The reaction SiH4(g) → SiH3* + H* (dissociative adsorption) at the two atoms of one dimer (bare Si and bare Si) on Si(001)-(2×1):Br surface, apart from the reacting sites (2.36 nm² cell) was studied in transition-state theory on HSE06-D3(BJ)//r2SCAN+rVV10 with a ωB97M-V cluster correction (remark: r2SCAN+rVV10 missed its lab check on barriers), where its log10 of the rate constant in s⁻¹ from the adsorbed state at 800 °C equals 10.7 and its log10 of the rate constant in s⁻¹ from the adsorbed state at 1000 °C equals 10.9.